Computed values

crystal  space group  functional  result
monoclinic C₁₂H₁₆Br₂N₂Na₂O₇S₂  C2  r2SCAN+rVV10  energy above the ground-state hull 292 meV per atom; cohesive energy 4.42 eV per atom; crystallographic density Dx 2.01 g cm⁻³
monoclinic U₂K₅Cl₁₂  C2/m  r2SCAN+U  current spin polarization 100 %